Crystal	Space group	Functional	Remark	Computed binding energy of the exciton that the optical gap counts [eV]
I4 Mg1 Sn1	P-3m1	the Wannier-Mott model (on r2SCAN's masses and permittivity)	by the Wannier-Mott model	0.19